Computed values

- conversion of adsorbed MoO2Br2 and adsorbed hydrogen into adsorbed MoO2Br and adsorbed HBr on Mo(111): RPBE//rev-vdW-DF2 (remark: probably too high; no saddle, and the path may rise further) energy of the proposed path's top above the separately adsorbed reactants 2.20 eV